1. RbKMg2H6 (P4/mmm), Ba substituting for K, 1 in 4: HSE06 (remark: doubtful: it includes the strain energy of another functional's geometry) substitutional energy -0.04 eV
2. (10-10) hexagonal intermetallic Zr₂AgZn₆ surface (P6/mmm), 13.1 Å film: r²SCAN average nearest-neighbour interatomic distance 2.641 Å, geometric slab thickness excluding atomic radii 11.07 Å, separation of the closest pair of atoms 2.497 Å